DFT results

When CAl4Cl6O [R3m] is calculated with HSE06+D3, the lattice parameter along the a axis is 12.61 angstrom, the lattice parameter c is 7.156 angstrom, the D_calc is 1.764 g/cm3, the average nearest-neighbor distance is 1.944 angstrom, the shortest O–neighbor distance in the first coordination shell is 1.131 angstrom and the maximum first-shell O–neighbour separation r_max is 1.131 angstrom.
When α-SnO [No. 129] (under uniaxial strain of +2.4% in the [110] direction, other dimensions fixed) is calculated with HSE06+D3(BJ), the calculated electronic band gap is 0.3 eV. As measured, unstrained SnO (P4/nmm) has a band gap of 0.7 eV.
We ran LDA on Cu₂Te [No. 14] and found that its E_f is 0.0 eV atom⁻¹. In experiments on Cu2Te (hexagonal, P6/mmm), the formation enthalpy is -41.8 kJ/mol (298 K).
When 1T-Sc₂CCl₂ is calculated with rVV10, the mean atomic volume is 18 A^3/atom.
When Ni₃CoFe₄ [No. 123] is calculated with PBEsol, the DOS near EF (about ±0.2 eV) is 0.876 states/eV per atom, the spin polarization near the Fermi level is -29.66 % and the maximum atom-resolved spin moment is 2.584 μ_B.
We ran r2SCAN on TaNaF₆ [No. 225] (under biaxial strain of +3% in the (111) plane) and found that its mean atomic volume is 18 A^3/atom.
We ran PBEsol+D3 on Ag₃TeS₃F [No. 160] and found that its electron effective mass m* is 0.59 mₑ.
When Ag₄Au₄Ge [No. 139] is calculated with r2SCAN, the D_calc is 13.67 g/cm3, the average nearest-neighbor distance is 2.876 angstrom, the lattice parameter along the a axis is 8.885 angstrom, the lattice parameter c is 3.976 angstrom and the ⟨d⟩ from the Ge site to its 12 NNs is 2.916 angstrom.
When YBaSe₂Cl [No. 123] is calculated with PBEsol, the wavenumber of the lowest-lying optical phonon at the Brillouin zone centre (negative if imaginary) is -51.56 1/cm, the orientationally averaged electronic relative permittivity εr,∞ is 6.213 and the mean long-wavelength refractive index is 2.493.
When RhCo₄ [No. 87] is calculated with r2SCAN, the mean atomic volume is 12 A^3/atom.
When Ni₃Hf₃Ge₂Si [No. 189] (at the lattice parameters of Hf₃Ti₃Ge₂Si) is calculated with BEEF-vdW, the DOS near EF (about ±0.2 eV) is 0.418 states/eV per atom.
When ZrS [No. 129] ((110) in-plane biaxial strain of +3%, no out-of-plane cell relaxation) is calculated with GFN1-xTB (tight binding), the calculated electronic band gap is 0.0 eV. As measured, unstrained ZrS (NaCl type, Fm-3m) has a band gap of 0 eV (a metal, no gap).